Calculated properties

HSE06 run on low quartz (silicon(IV) oxide), Ga_{Si}-Mg_{Si} associate, in its lowest form at each charge (remark: the pair may not be bound; depends on the cell's size; its two charges lie on unlike sites or axes; not checked against measurements) finished: pressure coefficient of the (-1/-2) transition level relative to the valence band maximum = -71 meV/GPa, shift per unit pressure of the (-1/-2) trap depth measured from the conduction band edge, E_C − E_T = 176 meV/GPa
HSE06 run on cubic diindium trioxide, N_{O}-Ti_{In} associate, in its lowest form at each charge (remark: an unsure charge correction; not checked against measurements) finished: pressure coefficient of the (+3/+2) transition level relative to the valence band maximum = -40 meV/GPa, shift per unit pressure of the (+3/+2) trap depth measured from the conduction band edge, E_C − E_T = 77 meV/GPa
DD-r²SCAN run on A-lanthanum sesquioxide, Hf_{La}-Hf_{La} associate, in its lowest form at each charge (remark: depends on the cell's size; its two charges lie on unlike sites or axes; not checked against measurements) finished: pressure coefficient of the (+2/0) transition level relative to the valence band maximum = 2 meV/GPa, shift per unit pressure of the (+2/0) trap depth measured from the conduction band edge, E_C − E_T = 1 meV/GPa